{"compound": "Cd2ZnS3", "space_group": "P3m1", "system": "at the lattice parameters of Cd2ZnSe3", "method": "MACE-MPA-0 (machine-learned potential)", "elastic stiffness c44 [GPa]": 14.80, "Poisson's ratio (Hill)": 0.237, "longitudinal sound speed in the polycrystalline material [km s⁻¹]": 3.516, "transverse sound velocity v_t of the polycrystalline aggregate [km s⁻¹]": 2.064, "Debye temperature from elastic wave velocities [K]": 224.4}
{"compound": "LaFeS3", "space_group": "R3m", "system": "at a pressure of 4.5 GPa", "method": "DFT-PBE", "electronic DOS in a window of about ±0.4 eV centered on the Fermi energy [states/eV per atom]": 0.658, "max. atomic spin moment m_s [μB]": 2.155}
{"compound": "BiNbO4", "space_group": "P-4m2", "method": "DFT-r2SCAN", "remark": "doubtful", "conduction-band effective mass [mₑ]": 0.73}
{"compound": "ordered W0.25Mo0.75S1.5Se0.5", "space_group": "Cm", "system": "at a pressure of 6 GPa", "method": "TASK", "calculated bandgap [eV]": 0.78}